Simulation summary

La6Sn2ON (Fm-3m) was studied in DFT-PBEsol, where its vL (polycrystal) equals 4.313 km s⁻¹, its polycrystalline transverse sound velocity equals 2.437 km s⁻¹ and its elastic-constant Debye temperature TD equals 275.2 K.
Within DFT-PBEsol, orthorhombic HgMg₂ZnSeTe₃ (Amm2) is found to have a vL (polycrystal) of 3.391 km s⁻¹, a polycrystalline transverse sound velocity of 1.662 km s⁻¹ and an elastic-constant Debye temperature TD of 177.9 K.
trigonal Y₂TiAl₉ (P3̄m1) was studied in DFT (r2SCAN), where its vL (polycrystal) equals 7.084 km s⁻¹, its polycrystalline transverse sound velocity equals 4.380 km s⁻¹ and its elastic-constant Debye temperature TD equals 550.5 K.
Ca6Si2O (Fm-3m) was studied in DFT-PBEsol, where its vL (polycrystal) equals 6.453 km s⁻¹, its polycrystalline transverse sound velocity equals 4.088 km s⁻¹ and its elastic-constant Debye temperature TD equals 467.0 K.
cubic Nb₃W₅ (Im3̄m) was studied in PET-OMAD-S (machine-learned potential), where its vL (polycrystal) equals 4.776 km s⁻¹, its polycrystalline transverse sound velocity equals 2.323 km s⁻¹ and its elastic-constant Debye temperature TD equals 306.4 K.
Cu7Ga (Fm-3m) was studied in PET-OMat-S (machine-learned potential), where its vL (polycrystal) equals 4.699 km s⁻¹, its polycrystalline transverse sound velocity equals 2.267 km s⁻¹ and its elastic-constant Debye temperature TD equals 329.7 K.
Within DFT (LDA), orthorhombic GaAl₂P₂Sb (Imm2) is found to have a vL (polycrystal) of 5.905 km s⁻¹, a polycrystalline transverse sound velocity of 3.296 km s⁻¹ and an elastic-constant Debye temperature TD of 387.1 K.
Co3PtMn4 (Im-3m) was studied in PET-OMat-S (machine-learned potential), where its vL (polycrystal) equals 5.693 km s⁻¹, its polycrystalline transverse sound velocity equals 2.892 km s⁻¹ and its elastic-constant Debye temperature TD equals 414.6 K.
triclinic Ga₄In₂N₂Sb₃As (P1) was studied in DFT-PBEsol, where its vL (polycrystal) equals 4.404 km s⁻¹, its polycrystalline transverse sound velocity equals 2.400 km s⁻¹ and its elastic-constant Debye temperature TD equals 283.1 K.
Within MACE-MPA-0 (machine-learned potential), cubic PdNiIn₂ (Fm3̄m) is found to have a vL (polycrystal) of 3.957 km s⁻¹, a polycrystalline transverse sound velocity of 1.674 km s⁻¹ and an elastic-constant Debye temperature TD of 219.9 K.
Ca3SiO5 (P-43m) was studied in MACE-MPA-0 (machine-learned potential), where its vL (polycrystal) equals 7.152 km s⁻¹, its polycrystalline transverse sound velocity equals 3.653 km s⁻¹ and its elastic-constant Debye temperature TD equals 505.6 K.
Within PET-OMAD-S (machine-learned potential), cubic magnesium telluride (F4̄3m) is found to have a vL (polycrystal) of 3.726 km s⁻¹, a polycrystalline transverse sound velocity of 1.542 km s⁻¹ and an elastic-constant Debye temperature TD of 161.3 K.
Within DFT-PBEsol, monoclinic Fe₂Pd₃Ni (C2/m) is found to have a vL (polycrystal) of 5.458 km s⁻¹, a polycrystalline transverse sound velocity of 2.843 km s⁻¹ and an elastic-constant Debye temperature TD of 402.3 K.
orthorhombic Sc₃Ir₂Cu (Cmmm) was studied in DFT-PBEsol, where its vL (polycrystal) equals 4.837 km s⁻¹, its polycrystalline transverse sound velocity equals 2.497 km s⁻¹ and its elastic-constant Debye temperature TD equals 328.1 K.
Au2Ni3AgIn2 (C222) was studied in DFT-PBEsol, where its vL (polycrystal) equals 3.930 km s⁻¹, its polycrystalline transverse sound velocity equals 1.531 km s⁻¹ and its elastic-constant Debye temperature TD equals 209.0 K.
Within DFT-PBEsol, orthorhombic CoPdNi₄ (Cmmm) is found to have a vL (polycrystal) of 6.059 km s⁻¹, a polycrystalline transverse sound velocity of 3.255 km s⁻¹ and an elastic-constant Debye temperature TD of 483.9 K.
cubic Ta₃Nb (Fm3̄m) was studied in PET-OMAD-S (machine-learned potential), where its vL (polycrystal) equals 3.650 km s⁻¹, its polycrystalline transverse sound velocity equals 1.239 km s⁻¹ and its elastic-constant Debye temperature TD equals 161.2 K. Experimentally, Nb0.25Ta0.75 (alloy, Im-3m) has a Debye temperature of 260 K.
cubic HfAuCuIn (F4̄3m) was studied in PET-OMAD-S (machine-learned potential), where its vL (polycrystal) equals 3.591 km s⁻¹, its polycrystalline transverse sound velocity equals 1.453 km s⁻¹ and its elastic-constant Debye temperature TD equals 189.2 K.
monoclinic SnPb₃O₈ (Pm) was studied in DFT-PBEsol, where its vL (polycrystal) equals 4.244 km s⁻¹, its polycrystalline transverse sound velocity equals 2.185 km s⁻¹ and its elastic-constant Debye temperature TD equals 310.2 K.
Within MACE-MPA-0 (machine-learned potential), cubic Hf₃TaC (Pm3̄m) is found to have a vL (polycrystal) of 4.031 km s⁻¹, a polycrystalline transverse sound velocity of 1.917 km s⁻¹ and an elastic-constant Debye temperature TD of 244.9 K.
cubic CoAl₂ (Fm3̄m) was studied in SevenNet-l3i5 (machine-learned potential), where its vL (polycrystal) equals 5.857 km s⁻¹, its polycrystalline transverse sound velocity equals 2.686 km s⁻¹ and its elastic-constant Debye temperature TD equals 367.3 K.
monoclinic YCuSnSe₂S (Cc) was studied in DFT (r2SCAN), where its vL (polycrystal) equals 3.476 km s⁻¹, its polycrystalline transverse sound velocity equals 1.915 km s⁻¹ and its elastic-constant Debye temperature TD equals 220.4 K.
PbCd5Te3S3 (P1) was studied in DFT (r2SCAN), where its vL (polycrystal) equals 3.275 km s⁻¹, its polycrystalline transverse sound velocity equals 1.481 km s⁻¹ and its elastic-constant Debye temperature TD equals 158.1 K.
Within SevenNet-l3i5 (machine-learned potential), W3Mn (Fm-3m) is found to have a vL (polycrystal) of 4.408 km s⁻¹, a polycrystalline transverse sound velocity of 1.801 km s⁻¹ and an elastic-constant Debye temperature TD of 247.3 K.